First-principles data

Crystal & Space group & Functional & Remark & Result \\
\hline
RbAuBr3 & C2/m & r²SCAN+rVV10 & - & mean Bader atomic volume of rubidium 30.1 Å³; mean Bader atomic volume of gold 22.0 Å³; mean Bader atomic volume of bromine 36.3 Å³ \\
K$_3$SmTb$_2$Te$_6$ & C2/m & r²SCAN+rVV10 & 4f levels left out & energy above hull (E$_{hull}$) 0.0 meV atom⁻¹; D$_{calc}$ 5.29 g/cm³; formation energy per atom including spin-orbit coupling -1.652 eV atom⁻¹ \\
F$_8$Li$_2$PbRu & C2/m & DFT (r2SCAN) & - & magnitude of the spin contribution to the ruthenium magnetic moment in the presence of SOC 1.12 μ_B \\
Pb3PoO4Br2 & Amm2 & DFT (r2SCAN) & - & electron DOS effective mass 0.42 m0; electron effective density of states (Nc) at 300 K 6.9e+18 per cm³; energy separation to the next conduction band 0.77 eV; effective mass of holes 1.3 m0; density-of-states mass m$_d$* for holes 3.0 m0; 300 K effective density of valence-band states N$_V$ 1.3e+20 per cm³ \\